First-principles data

compound & space group & case & theory & result \\
\hline
tetragonal Sc$_{4}$AgZn(110) & P4/mmm, No. 123 & 6.9 Å thick & mBEEF & work function Φ 3.2 eV \\
monoclinic Rb$_{2}$Te$_{5}$(110) & C2/m, No. 12 & 6.7 Å thick & HSE06 & E$_{vac}$ − E$_{CBM}$ 2.4 eV \\
triclinic ordered Sn$_{0.5}$Si$_{3}$Ge$_{2.5}$C & P1, No. 1 & - & r²SCAN-L & N(E) within ~0.4 eV of E$_{F}$ 0.089 states/eV per atom \\
tetragonal BaAgCuSb$_{2}$(100) & P4/nmm, No. 129 & 4.7 Å thick & r2SCAN & mean distance to the closest neighbouring atom 2.812 Å; separation of the film's two opposite outermost atomic planes 2.885 Å; minimum nearest-neighbour distance 2.625 Å \\